Compound; Case; Functional; Remark; Average total (electronic + ionic) dielectric constant; a-axis static dielectric constant; Static relative permittivity along the b axis; Static dielectric tensor component ε_cc
TiO₂ (anatase, 16 f.u.) with B on 1 of the Ti sites and 1 H in interstitial positions; lowest-energy config. found, stress = 0, SG P1, ideal anatase axes, a ≤ b, single domain, const. strain, T = 0 K; r2SCAN+rVV10 with PBEsol's Born charges and ε∞; this method missed its lab check; 43.1; 53.3; 51.0; 25.0